Computed values

formula	system	method	remark	result
β-Ga$_{2}$O$_{3}$:Ge (C2/m, [Ge] = 6.3×10²⁰ cm⁻³, on 1.67% of Ga sites)	periodic array of neutral dopants, site beside 4 O, at the undoped r2SCAN lattice, site symmetry m, no spin-orbit coupling	LAK on r2SCAN geometries	the same calculation in HSE06 missed its lab check; another form is close in energy, and other methods may prefer it	calculated change in the gap between the host-like VBM and CBM on doping -0.046 eV
monoclinic (P21/c) HfO2 with La on 6.25% of the cation sites and compensating vacancies on 1.56% of the O sites	clamped to the polar phase's (111) plane at +2% biaxial strain, in its own lowest orientation, one quasi-random Hf30La2O63 cell	DFT (LDA)	not checked against measurements	one third of the trace of the static dielectric tensor at fixed strain 19.1; out-of-plane static permittivity at fixed strain, long axis about 55° and twofold axis about 55° from the film normal, with the normal inside the obtuse monoclinic angle 19.6; one third of the trace of the optical dielectric tensor 5.12; minimum principal value of the static relative permittivity tensor at fixed strain 16.3; second-largest principal static permittivity at constant strain 19.9; highest principal static k value at fixed strain 21.1